Within GGA-PBE, tetragonal Lu2WOs5Si2 (P4/mbm) is found to have a net magnetic moment μ of 0.00 μB per atom. Within HSE, RbBe2AlF8 (P-3) is found to have a calculated direct gap Eg^dir of 9.68 eV. Within r²SCAN, ZrPd3Si3 (Cmcm) is found to have a net magnetic moment μ of 0.00 μB per atom. Within RPBE against the same mixture, tetragonal Mg3Ti4Nb2N9 (I41/a) (compare: mixture) is found to have an E_RPBE(compound) − E_RPBE(competing-phase mixture) of 44 meV atom⁻¹. Within r²SCAN, rhombohedral Ag3AsI6 (R3) is found to have a net magnetic moment μ of 0.00 μB per atom. Within r2SCAN+rVV10, rhombohedral Mg2GeTeBr4 (R-3m) is found to have a net magnetic moment μ of 0.00 μB per atom. Within r2SCAN+U, tetragonal MnScF6 (P4/m) is found to have an enthalpy of formation of -3.48 eV atom⁻¹. cubic Sc2OsTl (Fm-3m) was studied in r²SCAN, where its V/N equals 19.1 Å3/atom. Within r²SCAN, orthorhombic Fe3AlO6 (Pna21) is found to have a crystal density of 4.71 g cm⁻³, an energy relative to the most stable decomposition products of 41 meV atom⁻¹ and a cohesive energy of 5.51 eV atom⁻¹. Within HSE, trigonal Tm4O5Te (P-3m1) (remark: 4f levels left out) is found to have a calculated band gap of 1.17 eV. vacancy-ordered double perovskite K2PdCl6 (Fm-3m) was studied in an optimally tuned hybrid (PBE-based, with a spin-orbit correction), where its calculated difference between the minimum direct gap and the fundamental gap with the optimally tuned hybrid functional equals 0.05 eV. Within GGA-PBEsol, C15 CaNi2 (Fd-3m) is found to have a crystal density of 5.93 g cm⁻³ and a N(EF) of 1.02 per eV per atom.